Calculated properties

| crystal | symmetry | method | result |
|---|---|---|---|
| O6SbSr2Y | R-3, No. 148 | r²SCAN | density 5.67 g/cm³ |
| Al6LaNi4 | P-6m2, No. 187 | r²SCAN | colour CIELAB (L*) 78; colour CIELAB (a*) 2; colour CIELAB (b*) 6; colour CIELAB (C*) 7 |
| As2F12Sr | Pm-3m, No. 221 | r²SCAN shifted to the HSE06 gap | onset of direct absorption at 10 per μm 8.81 eV; direct absorption at 589 nm 0.00 per μm; efficiency of an ideal solar cell 0.5 μm thick by direct absorption 0.0 % |
| P2SbSr5 | I4/mcm, No. 140 | r²SCAN+rVV10 | bulk modulus 38 GPa |